First-principles data

Formula	Space group	Case	Theory	Remark	Result
cubic ruthenium monoaluminide	Pm-3m, No. 221	pair of hydrogen and oxygen interstitials, structure type: CsCl, supercell size: 108 sites	DFT-r2SCAN	not checked against measurements; only an order of magnitude, with no vibrational entropy	log₁₀ Keq for the pairing reaction X + Y ⇌ XY at 100 °C (dilute limit, concentrations normalized per host atom) 0.8; log₁₀ Keq for the pairing reaction X + Y ⇌ XY at 400 °C (dilute limit, concentrations normalized per host atom) 0.6
cubic aluminium	Fm-3m, No. 225	substitutional-interstitial Mo-H pair (Mo on the Al site), supercell with 108 lattice sites	PBEsol on rescaled r²SCAN geometries	not checked against measurements; only an order of magnitude, with no vibrational entropy	log₁₀ Keq for the pairing reaction X + Y ⇌ XY at 100 °C (dilute limit, concentrations normalized per host atom) 4.1
Ru	P63/mmc	Si on one Ru site paired with F displaced from the center of a second, vacant Ru site, 96-atom host supercell	PBEsol on rescaled r²SCAN geometries	not checked against measurements; may include binding to the vacancy beside F; the interaction reaches far, so further shells and periodic images may matter; only an order of magnitude, with no vibrational entropy	log₁₀ Keq for the pairing reaction X + Y ⇌ XY at 100 °C (dilute limit, concentrations normalized per host atom) 6.6; log₁₀ Keq for the pairing reaction X + Y ⇌ XY at 400 °C (dilute limit, concentrations normalized per host atom) 4.0
cubic copper	Fm-3m, No. 225	substitutional-interstitial Mn-O pair (Mn on the Cu site), supercell with 108 lattice sites	PBEsol on rescaled r²SCAN geometries	not checked against measurements; only an order of magnitude, with no vibrational entropy	log₁₀ Keq for the pairing reaction X + Y ⇌ XY at 100 °C (dilute limit, concentrations normalized per host atom) 7.9; log₁₀ Keq for the pairing reaction X + Y ⇌ XY at 400 °C (dilute limit, concentrations normalized per host atom) 4.8
Mo	Im-3m	C-N pair (interstitial C and interstitial N), 108-site supercell	DFT-r2SCAN	not checked against measurements; the interaction reaches far, so further shells and periodic images may matter; only an order of magnitude, with no vibrational entropy	log₁₀ Keq for the pairing reaction X + Y ⇌ XY at 100 °C (dilute limit, concentrations normalized per host atom) 5.7; log₁₀ Keq for the pairing reaction X + Y ⇌ XY at 400 °C (dilute limit, concentrations normalized per host atom) 3.5
tetragonal copper dialuminide	I4/mcm, No. 140	substitutional-interstitial Mn-O pair (Mn on the Cu site), theta phase, supercell of 96 atoms when defect-free	DFT-r2SCAN	not checked against measurements; the functionals find different magnetic states; only an order of magnitude, with no vibrational entropy	log₁₀ Keq for the pairing reaction X + Y ⇌ XY at 100 °C (dilute limit, concentrations normalized per host atom) 2.4; log₁₀ Keq for the pairing reaction X + Y ⇌ XY at 400 °C (dilute limit, concentrations normalized per host atom) 1.9